First-principles data

With r2SCAN+rVV10, we obtain for the reaction Ge-Se + HF → Ge-F + H-Se of one molecule with one Ge-Se bond in amorphous phase of GeSe2 (at one 2.41 Å bond picked as typical, with the attacked Ge bonded to 4 Se, and the leaving Se to 2 Ge at an angle of 103° to the bond, with the molecule beside it, before it reacts) (remark: a learned potential made the glass) a Ge–Se distance (attacked atom to leaving atom) of 2.41 Å, an interatomic distance from the attacked Ge center to the F of the reacting molecule of 3.24 Å, a distance between the F of the molecule and the transferred H of 0.97 Å and a leaving Se–transferred H separation of 4.16 Å. Calculations on Ca on Al's site next to N on O's site in α-Al2O3 (R-3c) (charge +1, spin 1/2, about C1 symmetry, nucleus: Al with 6 O at 1.80 to 2.03 Å, 3.47 Å from the atom with the most spin) with hybrid DFT (HSE06) (remark: this charge is never the stable one) yield a ²⁷Al quadrupolar coupling constant of -4.67 MHz, a quadrupole asymmetry parameter of 0.71, an atomic spin population (Voronoi partitioning) of 0.002 electrons, a s-projected spin magnetization within the atom's PAW sphere of -0.001 electrons and a d-orbital spin population in the atom's PAW sphere of 0.001 electrons. With DD-r2SCAN, we obtain for the (F_O + In_Sn) complex in rutile tin dioxide (in its lowest form at each charge) (remark: not checked against measurements) a lowest principal value of the force dipole tensor at defect charge q = 0 (positive when it dilates the crystal) of 2.7 eV, a middle principal value of the elastic dipole tensor Pij at q = 0 (positive = expands the crystal) of 7.5 eV and an elastic dipole tensor, max. principal value (q = 0, > 0 for expansion) of 9.2 eV. With DFT (r2SCAN), we obtain for an In atom (with a share of the trapped electrons; neighbours O at 2.16, 2.18 and 2.21 Å; nearest metal Zn at 3.06 Å; 2.33 Å from the defect) at an O vacancy holding two H (charge 0; as one H on metal and a hydroxyl; the missing O was bonded to 2 In and 1 Ga; nearest metals Ga at 1.9 Å, In at 2.3 Å, In at 2.5 Å, Zn at 3.2 Å and Zn at 3.8 Å) in amorphous In-Ga-Zn oxide (In:Ga:Zn = 5:1:6) (remark: a learned potential made the glass; it may ionize in a larger cell) a change in s-orbital occupation in the atomic sphere relative to the same atom in the defect-free structure of 0.29. With optB88-vdW on rev-vdW-DF2 geometries, we obtain for an ordered monolayer of the phosphonic acid C12H27O3P (R-PO(OH)2 → RPO3H* + ½ H2, R = dodecyl) on bare CoSi2(111), ending in a Si-Co-Si trilayer (4.1 molecules per nm², 2 per cell) (remark: not checked against measurements; a proton has passed between the heads, so the equation gives their average form; includes a rearrangement of the surface) an energy change per molecule on reaction of the gas with the uncoated surface (negative if energy is released) of -3.28 eV. Calculations on Al,Ta-codoped polar orthorhombic HfO2 (Pca2₁) with 6.25% Al and 6.25% Ta on the cation sites ((001) film at 0% biaxial strain, one quasi-random Hf28Al2Ta2O64 cell, uniform polarization reversal through the tetragonal structure) with DFT (PBEsol) (remark: not checked against measurements; the tetragonal structure is distorted) yield an E_reversed − E_initial (dopants fixed in place) of 2.4 meV per formula unit and a spontaneous polarization Ps (half the switched charge along c) of 49.6 μC/cm². Calculations on the reaction 5 Ti(CH3)2Cp2(g) + 6 SiH3Cl(g) → Ti5Si3(s) + 10 CpH(g) + 3 SiH2Cl2(g) + 5 C2H4(g) + 6 H2(g) with rev-vdW-DF2 (remark: this method missed its lab check, putting depositions too far uphill) yield a reaction energy (electronic) of 7.45 eV, a reaction free energy at 200 °C with each gas at 1 bar of -2.07 eV, a reaction free energy at 300 °C with each gas at 1 bar of -3.91 eV and a reaction free energy at 400 °C with each gas at 1 bar of -5.70 eV. With PBE0-D3(BJ)//ωB97X-D3(BJ), we obtain for the gas-phase ligand exchange Rh(C2H4)2(acac) + SiH3N(CH3)2 → Rh(N(CH3)2)(C2H4)2 + SiH3OC(CH3)(CHC(CH3)(O)) (acac: acetylacetonate) (remark: not checked against measurements) a TS enthalpy at 298 K relative to separated reactants (singlet pathway, step 1 of 2) of 58.1 kJ mol⁻¹.